{"compound": "a single Zr adatom at an A step (with a square microfacet) of Pd(111)", "method": "transition-state theory on RPBE with PBEsol's prefactor", "remark": "the same calculation in r2SCAN+rVV10 missed its lab check on barriers; the adatom is metastable, as it's lower once it enters or rearranges the surface; the slab's magnetism may be an artefact; only a scale, as the barrier is under 3 kT", "Γ_hop per path on the terrace at 25 °C [s⁻¹]": 2.6e+11, "Γ_hop per path on the terrace at 100 °C [s⁻¹]": 4.3e+11, "Γ_hop per path on the terrace at 250 °C [s⁻¹]": 7.5e+11, "Γ_hop per path on the terrace at 400 °C [s⁻¹]": 1e+12}
{"compound": "single Ag adatom at a triangular-microfacet step edge (B step) on the (0001) face of Hf", "method": "transition-state theory on RPBE with PBEsol's prefactor", "remark": "the same calculation in r2SCAN+rVV10 missed its lab check on barriers", "Γ_hop per path on the terrace at 25 °C [s⁻¹]": 3.2e+10}
{"compound": "a single Mn adatom at a close-packed step of Al(100)", "method": "transition-state theory on RPBE with r2SCAN+rVV10's prefactor", "remark": "the same calculation in r2SCAN+rVV10 missed its lab check on barriers; the adatom is metastable, as it's lower once it enters or rearranges the surface", "Γ_hop per path on the terrace at 25 °C [s⁻¹]": 0.71, "Γ_hop per path on the terrace at 100 °C [s⁻¹]": 270, "Γ_hop per path on the terrace at 250 °C [s⁻¹]": 230000, "Γ_hop per path on the terrace at 400 °C [s⁻¹]": 9.8e+06}